First-principles data

compound, system, method, remark, "Ru 3d5/2 binding energy (referenced to the Fermi level, calibrated to one measured line) [eV]", Ru 3d5/2 core-level shift with respect to the substrate line [eV]
"Ru(0001), with a quarter layer of O in hcp hollows (2×2)", "surface Ru atom (bonded to 9 Ru, and to Si of the adsorbate; 1.2 Å below the adsorbate-free surface's top heavy atom) beside intact adsorbed SiF2, coverage 0.99 per nm²", PBEsol ΔSCF on r²SCAN+rVV10 geometries, "its lab check passed, but had no case like this; a bond of the surface opens", 279.70, -0.29